Calculated properties

AlZn2AgS4 (I-42m), cadmium at the zinc position, 1 in 8 by HSE12s => computed width of the largest electronic gap close to EF 3.151 eV, computed E_LUMO − E_HOMO 3.151 eV
NaInSe2 (R-3m), Pb substituting for In, 1 in 7 by LDA => computed width of the largest electronic gap close to EF 0.694 eV, computed E_LUMO − E_HOMO 0.000 eV